DFT results

At the PBE+U level, monoclinic GdAu2Sb2 [P2_1/m, No. 11] shows a largest local spin magnetic moment μ_spin of 6.900 Bohr magnetons.
At the r2SCAN level, orthorhombic TaNb2Co8Ni [Pmm2, No. 25] shows a largest local spin magnetic moment μ_spin of 1.016 Bohr magnetons.